Simulation summary

PBEsol gives a (0 0 1)-oriented Ta$_{2}$NbC$_{3}$ surface (I4/mmm) (13.3 Å film) an average nearest-neighbor distance ⟨d$_{NN}$⟩ of 2.169 Å, a z$_{max}$ − z$_{min}$ of the slab's atomic positions of 11.27 Å and a closest atom–atom distance of 2.064 Å. PBEsol gives a (11-20)-oriented LiYS$_{2}$ surface (R-3m) (5.8 Å film) an average nearest-neighbor distance ⟨d$_{NN}$⟩ of 2.562 Å, a z$_{max}$ − z$_{min}$ of the slab's atomic positions of 3.896 Å and a closest atom–atom distance of 2.456 Å. PBEsol predicts that a (11-20)-oriented NiFe surface (P-6m2) (4.9 Å film) has an average nearest-neighbor distance ⟨d$_{NN}$⟩ of 2.393 Å, a z$_{max}$ − z$_{min}$ of the slab's atomic positions of 3.610 Å and a closest atom–atom distance of 2.386 Å. PBE+D3(BJ) predicts that a sheet of BiSbTe3 (R3m) (1 layer) has an average nearest-neighbor distance ⟨d$_{NN}$⟩ of 3.051 Å, a height difference Δz between the highest and lowest atoms of 7.503 Å and an a of 4.292 Å. r2SCAN predicts that a (11-20)-oriented ordered Cd$_{0.5}$Zn$_{0.5}$O surface (P3m1) (10.1 Å film) has an average nearest-neighbor distance ⟨d$_{NN}$⟩ of 1.991 Å, a z$_{max}$ − z$_{min}$ of the slab's atomic positions of 8.923 Å and a closest atom–atom distance of 1.870 Å. PBEsol predicts that a (110) film of YNbPd (about 9 Å thick, with Ag for the outermost Pd) has an average nearest-neighbor distance ⟨d$_{NN}$⟩ of 2.760 Å, a height difference Δz between the highest and lowest atoms of 7.575 Å and a distance from a substituent to the closest unsubstituted atom of the slab of 2.789 Å. PBEsol predicts that a (1 1 0)-oriented AgCuIn$_{6}$ surface (C2/m) (3.9 Å film) has an average nearest-neighbor distance ⟨d$_{NN}$⟩ of 2.659 Å, a z$_{max}$ − z$_{min}$ of the slab's atomic positions of 3.374 Å and a closest atom–atom distance of 2.551 Å. PBEsol gives a (0 0 1)-oriented rock-salt hafnium(III) nitride surface (Fm-3m) (9.1 Å film) an average nearest-neighbor distance ⟨d$_{NN}$⟩ of 2.172 Å, a z$_{max}$ − z$_{min}$ of the slab's atomic positions of 6.819 Å and a closest atom–atom distance of 2.096 Å. PBEsol predicts that a (001) thin film of PbBi (about 13 Å thick, with Sn for the outermost Pb) has an average nearest-neighbor distance ⟨d$_{NN}$⟩ of 3.036 Å, a height difference Δz between the highest and lowest atoms of 10.41 Å and a distance from a substituent to the closest unsubstituted atom of the slab of 2.991 Å. PBE predicts that a (0 0 1)-oriented alpha-cristobalite germanium(IV) oxide surface (11.0 Å film) has an average nearest-neighbor distance ⟨d$_{NN}$⟩ of 1.755 Å, a z$_{max}$ − z$_{min}$ of the slab's atomic positions of 10.57 Å and a closest atom–atom distance of 1.661 Å. PBE+D3(BJ) predicts that a freestanding sheet of Be$_{2}$PI (R3m) (3 layers) has an average nearest-neighbor distance ⟨d$_{NN}$⟩ of 2.172 Å, a height difference Δz between the highest and lowest atoms of 16.61 Å and a mean interlayer d-spacing of 6.625 Å. PBEsol gives a (1 0 0)-oriented ordered Mg$_{0.4}$Zn$_{0.6}$Te surface (Imm2) (8.8 Å film) an average nearest-neighbor distance ⟨d$_{NN}$⟩ of 2.627 Å, a z$_{max}$ − z$_{min}$ of the slab's atomic positions of 7.147 Å and a closest atom–atom distance of 2.578 Å. r2SCAN predicts that a (10-10)-oriented cadmium monosulfide surface (P6$_{3}$/mmc) (9.9 Å film) has an average nearest-neighbor distance ⟨d$_{NN}$⟩ of 2.689 Å, a z$_{max}$ − z$_{min}$ of the slab's atomic positions of 8.823 Å and a closest atom–atom distance of 2.670 Å. PBE predicts that the (110) surface of bct Sn (I4/mmm) (5.0 Å film) has an average nearest-neighbor distance ⟨d$_{NN}$⟩ of 3.224 Å, a z$_{max}$ − z$_{min}$ of the slab's atomic positions of 2.345 Å and a closest atom–atom distance of 3.224 Å. PBE+D3(BJ) predicts that a freestanding sheet of AlVSe$_{4}$ (P2/m) (1 layer) has an average nearest-neighbor distance ⟨d$_{NN}$⟩ of 2.492 Å, a height difference Δz between the highest and lowest atoms of 3.085 Å, an a of 3.351 Å and a lattice parameter b of 6.120 Å. r²SCAN+D3(BJ) predicts that a sheet of GaS (R-3m) (3 layers) has an average nearest-neighbor distance ⟨d$_{NN}$⟩ of 2.329 Å, a height difference Δz between the highest and lowest atoms of 20.09 Å and a mean interlayer d-spacing of 7.759 Å. PBE gives a (1 1 0)-oriented Al$_{2}$Cu surface (Immm) (9.0 Å film) an average nearest-neighbor distance ⟨d$_{NN}$⟩ of 2.670 Å, a z$_{max}$ − z$_{min}$ of the slab's atomic positions of 6.861 Å and a closest atom–atom distance of 2.645 Å. PBEsol gives a (1 0 0)-oriented CaMnZn$_{2}$ surface (P4/nmm) (8.1 Å film) an average nearest-neighbor distance ⟨d$_{NN}$⟩ of 2.495 Å, a z$_{max}$ − z$_{min}$ of the slab's atomic positions of 6.171 Å and a closest atom–atom distance of 2.275 Å. PBE predicts that a (1 1 1)-oriented AgSn$_{2}$ surface (Fm-3m) (11.8 Å film) has an average nearest-neighbor distance ⟨d$_{NN}$⟩ of 2.902 Å, a z$_{max}$ − z$_{min}$ of the slab's atomic positions of 9.551 Å and a closest atom–atom distance of 2.886 Å. PBEsol predicts that the (100) surface of YTiGe (P4/nmm) (10.0 Å film) has an average nearest-neighbor distance ⟨d$_{NN}$⟩ of 2.747 Å, a z$_{max}$ − z$_{min}$ of the slab's atomic positions of 8.037 Å and a closest atom–atom distance of 2.595 Å. PBE gives a (1 1 0)-oriented niobium tetratelluride surface (P4/mcc) (9.4 Å film) an average nearest-neighbor distance ⟨d$_{NN}$⟩ of 2.859 Å, a z$_{max}$ − z$_{min}$ of the slab's atomic positions of 8.492 Å and a closest atom–atom distance of 2.828 Å. PBEsol predicts that a (0001)-oriented α-dirhodium trioxide surface (9.2 Å film) has an average nearest-neighbor distance ⟨d$_{NN}$⟩ of 1.972 Å, a z$_{max}$ − z$_{min}$ of the slab's atomic positions of 7.962 Å and a closest atom–atom distance of 1.909 Å. PBEsol gives a (1 1 0)-oriented zinc-blende gallium bismide surface (4.5 Å film) an average nearest-neighbor distance ⟨d$_{NN}$⟩ of 2.707 Å, a z$_{max}$ − z$_{min}$ of the slab's atomic positions of 2.874 Å and a closest atom–atom distance of 2.707 Å. PBE gives a (11-20)-oriented wurtzite indium monophosphide surface (P6$_{3}$mc) (4.2 Å film) an average nearest-neighbor distance ⟨d$_{NN}$⟩ of 2.506 Å, a z$_{max}$ − z$_{min}$ of the slab's atomic positions of 2.532 Å and a closest atom–atom distance of 2.506 Å. PBEsol gives the (001) surface of NaYBi (I4/mmm) (8.3 Å film) an average nearest-neighbor distance ⟨d$_{NN}$⟩ of 3.299 Å, a z$_{max}$ − z$_{min}$ of the slab's atomic positions of 5.719 Å and a closest atom–atom distance of 3.224 Å. PBEsol gives the (11-20) surface of SrMn2P2 (P-3m1) (5.7 Å film) an average nearest-neighbor distance ⟨d$_{NN}$⟩ of 2.373 Å, a z$_{max}$ − z$_{min}$ of the slab's atomic positions of 4.306 Å and a closest atom–atom distance of 2.195 Å. PBEsol gives a (1 0 0)-oriented LaCuSb$_{2}$ surface (P4/nmm) (4.3 Å film) an average nearest-neighbor distance ⟨d$_{NN}$⟩ of 2.753 Å, a z$_{max}$ − z$_{min}$ of the slab's atomic positions of 3.514 Å and a closest atom–atom distance of 2.551 Å. PBEsol gives a (11-20)-oriented AuAsTe$_{2}$ surface (P3m1) (9.4 Å film) an average nearest-neighbor distance ⟨d$_{NN}$⟩ of 2.621 Å, a z$_{max}$ − z$_{min}$ of the slab's atomic positions of 6.956 Å and a closest atom–atom distance of 2.574 Å. PBE+D3(BJ) gives a freestanding sheet of MoReS$_{4}$ (C2/m) (3 layers) an average nearest-neighbor distance ⟨d$_{NN}$⟩ of 2.386 Å, a height difference Δz between the highest and lowest atoms of 15.38 Å and a mean interlayer d-spacing of 6.039 Å. PBEsol gives a (110) thin film of LiAg (about 11 Å thick, with Gd for the outermost Li) an average nearest-neighbor distance ⟨d$_{NN}$⟩ of 2.816 Å, a height difference Δz between the highest and lowest atoms of 19.03 Å and a distance from a substituent to the closest unsubstituted atom of the slab of 3.074 Å. PBE predicts that the (100) surface of TiO2(B) (C2/m) (17.6 Å film) has an average nearest-neighbor distance ⟨d$_{NN}$⟩ of 1.854 Å, a z$_{max}$ − z$_{min}$ of the slab's atomic positions of 16.03 Å and a closest atom–atom distance of 1.732 Å. PBE gives a (0 1 0)-oriented Pd$_{2}$Ga surface (Pnma) (6.2 Å film) an average nearest-neighbor distance ⟨d$_{NN}$⟩ of 2.552 Å, a z$_{max}$ − z$_{min}$ of the slab's atomic positions of 4.194 Å and a closest atom–atom distance of 2.522 Å.